Calculated properties

Compound; Symmetry; Case; Functional; Remark; Result; expt.
KInO2; #160; with the lattice vectors of KScO2; RS-DDH; -; calculated band gap E_g 4.92 eV; -
L12 Ni3Mn; #221; with the lattice vectors of Ni3Pd; PBEsol; -; magnetic moment per atom 1.20 μ_B/atom; unstrained Ni0.75Mn0.25 (Pm-3m): saturation moment per atom = 1.02 μB (atomically ordered)
Ta10PdPt; #12; -; EAM (force field); -; "G_Hill 61.11 GPa; Hill-averaged Young's modulus 165.2 GPa; largest normal-mode wavenumber at the simulation cell's Brillouin-zone center 175.3 cm⁻¹; Poisson's ratio from the Hill-averaged bulk and shear moduli 0.351; v_L (polycrystal) 4.043 km s⁻¹; transverse sound velocity v_t of the polycrystalline aggregate 1.934 km s⁻¹"; -
In3BO3; #176; -; r²SCAN; -; cell volume per atom 17.1 Å³/atom; -
TiRu5Al4; #123; -; PBEsol; -; "density of electronic states g(E) within roughly 0.2 eV on either side of the Fermi level 0.758 states/eV per atom; G_Hill 110.8 GPa; Hill-averaged Young's modulus 285.1 GPa; C11 358.2 GPa; C12 152.8 GPa; C13 153.8 GPa"; -
Ir2RhCu; #99; -; PBEsol+DMFT; -; "largest lasting magnetic moment of any d shell in the paramagnetic regime 0.074 Bohr magnetons; largest instantaneous d-electron local moment 1.253 Bohr magnetons; m*/m_band 1.055"; -
AgBi2PO6; P2/m; -; PBEsol; -; largest normal-mode wavenumber at the simulation cell's Brillouin-zone center 591.9 cm⁻¹; -
Al7As2Sb5; #160; [11-20] axis strained uniaxially by +2%; PET-OMAD-S (machine-learned potential); without LO-TO splitting; highest-frequency Γ mode without LO–TO splitting 349 cm⁻¹; -
Hg2SnGeAs2P2; #5; -; r2SCAN+rVV10; -; cell volume per atom 25.0 Å³/atom; -
Fe2CrCSn; #123; [001] axis strained uniaxially by -3%; PBEsol; -; "density of electronic states g(E) within roughly 0.2 eV on either side of the Fermi level 0.853 states/eV per atom; spin polarisation near the Fermi level -6.95 %; maximum spin magnetic moment on a single atom 1.079 Bohr magnetons; strain energy 14.53 meV atom⁻¹; tension-positive uniaxial stress -14.12 GPa"; -
CsY2TlSe4; #187; [0001] axis strained uniaxially by +0.5%; optB88-vdW; -; cell volume per atom 30.7 Å³/atom; -
IrPTe; #198; -; HSE06; without LO-TO splitting; highest-frequency Γ mode without LO–TO splitting 398 cm⁻¹; -